With ωB97X-D3(BJ), we obtain for gaseous SePhCl⁺ (doublet, cation of: chloro(phenyl)selenium) a center–ligand internuclear distance R(Se–C) of 1.834 Å, a Se–Cl distance of 2.090 Å and an angle C-Se-Cl of 104 °.